At the CCSD(T)//ωB97X-D3(BJ) level, the TaCl₃⁺ + H + 2e⁻ channel in electron ionization of gaseous TaHCl₃ (remark: not checked against measurements) shows a thermochemical threshold energy at 0 K of 10.38 eV.
At the ωB97X-D3(BJ) level, gaseous NiBr(NH2) (name: amidobromonickel) shows a Hirshfeld charge on the Ni atom of 0.39 e, a Hirshfeld charge on the Br atom of -0.30 e, a Hirshfeld charge on the amido ligand of -0.09 e, a Hirshfeld spin population on the Ni atom of 1.61, a Hirshfeld spin population on the Br atom of 0.06 and a Hirshfeld spin population on the amido ligand of 0.33.